compound; system; method; remark; result
Si(100)-(2×1), with one H on each dimer atom, carrying the product of Si-H* + MoO2Cl2 → Si-MoO2Cl* + HCl (with one of its O inserted into a bond of the surface); reaction MoOCl(μ-O)* + H2 → MoHO(μ-O)* + HCl, 1.18 nm² supercell, gas pressure 10 Pa; transition-state theory on r2SCAN+rVV10; "not checked against measurements; the precursor's own reaction is doubtful"; "Arrhenius activation energy for desorption of the gaseous product at 250 °C 0.49 eV; log10 of the prefactor of desorption of the gaseous product in s⁻¹ at 250 °C 16.2; common logarithm of k_des in s⁻¹ for the volatile product at 250 °C 11.5"
methylated amorphous SiO2 (a model of SiOCH), with 2.8 Si-CH3 and 1.4 OH per nm²; reaction O-H* + Co(iPr-amd)2 → O-Co(iPr-amd)* + HiPr-amd (Co(iPr-amd)2 = bis(N,N'-diisopropylacetamidinato)cobalt), 1.45 nm² cell, gas at 10 Pa; transition-state theory on HSE06-D3(BJ)//r2SCAN+rVV10; "not checked against measurements; one patch of a glass that a learned potential made; the slab may have a lower form"; "Arrhenius activation energy for desorption of the gaseous product at 250 °C 1.14 eV; common logarithm of k_des in s⁻¹ for the volatile product at 250 °C 8.5"
amorphous Al2O3 slab terminated by 7.2 F per nm²; "reaction [C6H6N]H* + Hf(NMe2)4 → [C6H6N]Hf(NMe2)3* + HNMe2 (Hf(NMe2)4 = tetrakis(dimethylamido)hafnium) at a full inhibitor layer of aniline (bound by aniline → aniline*; 0.9 per nm²), 1.11 nm² supercell, gas pressure 10 Pa"; transition-state theory on HSE06-D3(BJ)//r2SCAN+rVV10; "not checked against measurements; one patch of a glass that a learned potential made; the slab has a lower form; with estimated vibrations"; "Arrhenius activation energy for desorption of the gaseous product at 250 °C 0.86 eV; common logarithm of k_des in s⁻¹ for the volatile product at 250 °C 8.0"
amorphous HfO2 with 6.7 OH/nm²; "reaction [CH3S]* + HfCl4 → Cl* + [CH3S]HfCl3 at a full inhibitor layer of methanethiol (bound by MeSH + OH* → CH3S* + H2O; 3.3 per nm²), less one molecule per cell,, 1.19 nm² supercell, gas pressure 10 Pa"; transition-state theory on optB88-vdW//r2SCAN+rVV10; "not checked against measurements; in the adsorbed product the ligand only bridges to the surface; one patch of a glass that a learned potential made; with estimated vibrations"; "Arrhenius activation energy for desorption of the gaseous product at 250 °C 1.55 eV; common logarithm of k_des in s⁻¹ for the volatile product at 250 °C 4.2"